Calculated properties

| Formula | Symmetry | Method | Remark | Enthalpy of mixing ΔH_mix with respect to pure Fm-3m lead and Fm-3m aluminum [meV per atom] |
|---|---|---|---|---|
| cubic AlPb3 | Pm-3m, #221 | EAM (force field) | doubtful: the cell and its end members may not have kept one structure | 158.2 |